Compound; Symmetry; Method; Mean plasma frequency [eV]
La3MgAl2; P-3m1; r2SCAN, from the Fermi surface; 1.97
TaCo6Al5; Cmmm; r2SCAN, from the Fermi surface; 3.80
Pr2Cu5Al5; Pmmm; r2SCAN, from the Fermi surface; 3.79
Y2Cu2Sn; P4/mbm; r2SCAN, from the Fermi surface; 3.93
Ba2Al7Si; P-4m2; r2SCAN, from the Fermi surface; 4.19
Mn2Ir; Cmcm; r2SCAN, from the Fermi surface; 3.55
DyMnAl; Imma; r2SCAN, from the Fermi surface; 3.69
HfCu5Al7; Imm2; r2SCAN, from the Fermi surface; 4.17
Zr3N2; R-3c; r2SCAN, from the Fermi surface; 3.06
Fe5Co4; I4/mmm; r2SCAN, from the Fermi surface; 6.62
Co4Al3Si; P4/mmm; r2SCAN, from the Fermi surface; 4.47
Rh7In; Fm-3m; r2SCAN, from the Fermi surface; 7.20
D019 MoIr3; -; r2SCAN, from the Fermi surface; 5.60
NiPdGe2; Pmc21; r2SCAN, from the Fermi surface; 4.86
HoNiAl4; Cmcm; r2SCAN, from the Fermi surface; 4.44
ordered Sr0.5Ca0.5Al2; F-43m; r2SCAN, from the Fermi surface; 5.63
TiWSi; Pnma; r2SCAN, from the Fermi surface; 3.26
Cu2HfSn; P63/mmc; r2SCAN, from the Fermi surface; 2.98
LaGaAl3; I4mm; r2SCAN, from the Fermi surface; 5.07
HfFeAl5; P4/mmm; r2SCAN, from the Fermi surface; 3.63
Ni5Al6; P-3m1; r2SCAN, from the Fermi surface; 5.25
NiCuAl; P3m1; r2SCAN, from the Fermi surface; 6.82
Zn5Al7; Pmm2; r2SCAN, from the Fermi surface; 9.22
Sc2Rh3In; R-3m; r2SCAN, from the Fermi surface; 3.93